Simulation summary

crystal	symmetry	system	functional	result
Ba2InGaO5	Cm	under biaxial strain of +0.5% in the (001) plane	DFT-r2SCAN	longest distance from Ga to its first shell of neighbours 2.142 Å; strain normal to the (001) plane -0.600 %
In3GaTeS3	Pm	-0.5% biaxial strain in the (001) plane	DFT-r2SCAN	longest distance from Ga to its first shell of neighbours 2.703 Å; strain normal to the (001) plane 0.185 %
Y4Pt3Ga	Pmm2	under biaxial strain of -2% in the (001) plane	DFT-r2SCAN	longest distance from Ga to its first shell of neighbours 3.169 Å; strain normal to the (001) plane 2.360 %
In2GaAlN4	Amm2	-0.5% uniaxial strain along [100]	DFT-HSE06	longest distance from Ga to its first shell of neighbours 1.977 Å; mean transverse strain 0.135 %
K4Li2AlGaP4	I222	+1.5% biaxial strain in the (001) plane	DFT-HSE06	longest distance from Ga to its first shell of neighbours 2.446 Å; strain normal to the (001) plane -1.227 %
NiGa2S4	C2/m	under biaxial strain of -4.5% in the (001) plane	rev-vdW-DF2	longest distance from Ga to its first shell of neighbours 2.299 Å; strain normal to the (001) plane 2.589 %
Sc3GaAl4N8	Cm	under biaxial strain of -1% in the (010) plane	DFT-HSE06	longest distance from Ga to its first shell of neighbours 2.018 Å; strain normal to the (010) plane 0.834 %
Ga2TaSbO8	Cmmm	at 9 GPa	DFT-HSE06	longest distance from Ga to its first shell of neighbours 1.972 Å; change in volume -3.826 %
Ca2Ga2O5	Ima2	-	DFT-r2SCAN	longest distance from Ga to its first shell of neighbours 2.104 Å
Ga4BPAs4	Imm2	-	DFT-HSE06	longest distance from Ga to its first shell of neighbours 2.422 Å
In5GaN5As	Cm	under biaxial strain of +2% in the (001) plane	DFT-r2SCAN	longest distance from Ga to its first shell of neighbours 2.142 Å; strain normal to the (001) plane -1.960 %
InGaAl2P2SbAs	Cm	under biaxial strain of -3% in the (010) plane	DFT-r2SCAN	longest distance from Ga to its first shell of neighbours 2.541 Å; strain normal to the (010) plane 2.194 %
CuAgGa4As2Te4	C222	-	DFT-HSE06	longest distance from Ga to its first shell of neighbours 2.641 Å
In5AlGa2PAs7	Pm	under biaxial strain of -3% in the (100) plane	DFT-HSE06	longest distance from Ga to its first shell of neighbours 2.480 Å; strain normal to the (100) plane 2.099 %
AgCd2GaSe4	Cm	under biaxial strain of +1% in the (010) plane	DFT-r2SCAN	longest distance from Ga to its first shell of neighbours 2.542 Å; strain normal to the (010) plane -1.035 %
La2Cu2AlInGa4	Pmm2	under biaxial strain of +0.75% in the (100) plane	DFT-r2SCAN	longest distance from Ga to its first shell of neighbours 3.050 Å; strain normal to the (100) plane -0.430 %